DFT results

| Crystal | Space group | Theory | Result |
|---|---|---|---|
| Hf3NbZn4 | P4/mmm | r²SCAN | D(E_F) 0.24 per eV per atom |
| AgAsS2 | P21 | r²SCAN | conduction-band effective mass 0.40 m0 |
| Sc3Ru3GeSi2 | P-62m | r²SCAN | plasma energy 2.68 eV; v_F,rms 3.65 ×10⁵ m/s; ρλ 28.2 ×10⁻¹⁶ Ω m²; lowest Drude plasma frequency 0.87 eV; Drude plasma energy (maximum over directions) 4.47 eV; product of resistivity and electron mean free path along the most favourable axis 10.1 ×10⁻¹⁶ Ω m² |
| GaIrLa | Pnma | r²SCAN | unscreened Drude plasma energy 3.55 eV; smallest eigenvalue of the unscreened plasma frequency tensor 2.30 eV; lowest-energy plasmon 13.90 eV; total solar absorptance of an opaque surface 41 %; VLT (10 nm film) 24 %; bandwidth of hyperbolic dispersion 0.00 eV |
| Zr2Ir3In2 | R-3m | r²SCAN | imaginary part of the dielectric constant due to interband transitions at 3 eV 14; imaginary part of the dielectric constant due to interband transitions at 5 eV 14 |
| V2CoIrSi2 | Pm | r²SCAN | bulk/shear modulus ratio 2.13; longitudinal wave velocity 6.58 km s⁻¹; v_t 3.53 km s⁻¹; average speed of sound 3.95 km s⁻¹; T_D 484 K; κ_min 1.3 W/m·K |
| H3NaS | Pmc21 | r2SCAN+rVV10 shifted to the HSE06 gap | direct absorption edge (α = 1 μm⁻¹) 4.53 eV; calculated excess of the optical onset over the energy gap 0.10 eV; direct absorption edge (α = 10 μm⁻¹) 5.13 eV; linear absorption coefficient (direct transitions, 589 nm) 0.00 per μm; ideal solar conversion efficiency of a 0.5 micron thick PV cell without phonon-assisted absorption 0.0 % |
| AgBaLaS2Te | Cmcm | r2SCAN+rVV10 shifted to the HSE06 gap | calculated excess of the optical onset over the energy gap 0.89 eV; direct absorption edge (α = 10 μm⁻¹) 3.38 eV; linear absorption coefficient (direct transitions, 589 nm) 0.31 per μm; ideal solar conversion efficiency of a 0.5 micron thick PV cell without phonon-assisted absorption 10.8 % |
| Mo3V | Fm-3m | r²SCAN | average atomic basin volume of vanadium from Bader analysis 10.7 Å3; average atomic basin volume of molybdenum from Bader analysis 16.4 Å3 |
| Ni5Sn5Ta4 | I-4 | r²SCAN | conduction-band effective mass 0.71 m0 |
| CuLa4Te3 | Cmmm | r2SCAN+rVV10 | plasma energy 2.13 eV; v_F,rms 3.08 ×10⁵ m/s; ρλ 36.3 ×10⁻¹⁶ Ω m²; lowest Drude plasma frequency 1.69 eV; Drude plasma energy (maximum over directions) 2.62 eV; product of resistivity and electron mean free path along the most favourable axis 25.7 ×10⁻¹⁶ Ω m² |
| ZrNi4Ge2 | P42/mnm | r²SCAN | imaginary part of the dielectric constant due to interband transitions at 3 eV 11; imaginary part of the dielectric constant due to interband transitions at 5 eV 8.7 |